First-principles data

Crystal	Symmetry	System	Functional	Remark	Result
TiWO5	#8	-	r²SCAN	-	hole mass (harmonic mean over directions) 2.272 m_e
KNaMnCl6	#149	-	GGA-PBEsol	doubtful	hole mass (harmonic mean over directions) 5.090 m_e
Ba2Lu2O5	#46	-	r²SCAN	doubtful	hole mass (harmonic mean over directions) 0.898 m_e
BaAl2O4	#182	uniaxially strained by -1.2% along [0001]	r²SCAN	doubtful	hole mass (harmonic mean over directions) 2.880 m_e
rhombohedral BiFeO3	R3c	+3.6% shear strain between [1-100] and [11-20]	r²SCAN	doubtful	hole mass (harmonic mean over directions) 1.507 m_e
C7H8O2Te	#2	-	rev-vdW-DF2	-	hole mass (harmonic mean over directions) 2.214 m_e
LiSeAsS	#8	+1% (100) biaxial strain, out-of-plane dimension fixed	SCAN	-	hole mass (harmonic mean over directions) 0.334 m_e; energy relative to the unstrained cell 0.869 meV/atom; mean in-plane stress, positive in tension 0.920 GPa
RbPbRhF6	F-43m	at 2 GPa	WC	-	hole mass (harmonic mean over directions) 5.231 m_e
Cu2ZnSiS3Te	P1	-	r²SCAN	-	hole mass (harmonic mean over directions) 0.523 m_e
CTe14	#166	-	LDA+SOC	-	hole mass (harmonic mean over directions) 0.470 m_e
LuGeNO2	#74	-	TM	-	hole mass (harmonic mean over directions) 0.699 m_e
Kr	#225	at 8 gigapascals	LDA	-	hole mass (harmonic mean over directions) 0.816 m_e
MgY2HfO6	R-3	-	GGA-PBEsol	-	hole mass (harmonic mean over directions) 1.333 m_e; shear modulus (Hill average) 70.40 GPa; Young's modulus (Hill average) 175.2 GPa; elastic constant C11 321.2 GPa; elastic constant C12 125.7 GPa
Mg2CuInSe4	I-4	at 6 GPa	GLLB-SC	-	hole mass (harmonic mean over directions) 0.486 m_e
ZnLuAlSe4	I-4	-	GGA-PBEsol	doubtful	hole mass (harmonic mean over directions) 1.308 m_e
Cd3Zn3Se5Te	#156	-	GLLB-SC	-	hole mass (harmonic mean over directions) 0.298 m_e
Cs2SnCl2At2	#139	at 0.5 gigapascals	r²SCAN	-	hole mass (harmonic mean over directions) 0.300 m_e
ordered In0.5Al0.5Sb	#115	at 2 gigapascals	GLLB-SC	-	hole mass (harmonic mean over directions) 0.144 m_e
Zn2TeSO8	#115	-	HSE	doubtful	hole mass (harmonic mean over directions) 6.086 m_e
C6H6N2O4S	#9	-	GLLB-SC	doubtful	hole mass (harmonic mean over directions) 3.215 m_e
Na2HgGeS4	#121	-	vdW-DF	-	hole mass (harmonic mean over directions) 1.669 m_e
CdSbI	P21/m	-	r²SCAN+D3(BJ)	doubtful	hole mass (harmonic mean over directions) 0.224 m_e
GaBN2	#115	uniaxially strained by +2% along [110]	GGA-PBEsol	doubtful: the result may have an error that comes from the set-up or the analysis	hole mass (harmonic mean over directions) 0.546 m_e
monoclinic ZrO2	#14	+4.5% [010]/[100] shear strain	LDA	doubtful	hole mass (harmonic mean over directions) 2.664 m_e
C22H14N2O2S	#15	+1.6% (100) biaxial strain, out-of-plane dimension fixed	r²SCAN+D3(BJ)	doubtful	hole mass (harmonic mean over directions) 7.314 m_e
C22H24S2	P-1	-	HSEsol	doubtful	hole mass (harmonic mean over directions) 3.716 m_e
Ca2AlTaO6	#225	with the lattice vectors of Sr2AlTaO6	HLE17	doubtful	hole mass (harmonic mean over directions) 1.356 m_e
Ca2USb2O10	#12	-	PBEsol+U	-	hole mass (harmonic mean over directions) 1.926 m_e
YGeTaO6	P-31m	-	r²SCAN	doubtful	hole mass (harmonic mean over directions) 3.901 m_e
orthorhombic KAlO2	-	+1.6% (001) biaxial strain	HSE	doubtful	hole mass (harmonic mean over directions) 3.968 m_e
YAgSe2	P-421m	-	r²SCAN	-	hole mass (harmonic mean over directions) 0.556 m_e
MgSc2Se4	#82	-	LAK	-	hole mass (harmonic mean over directions) 3.425 m_e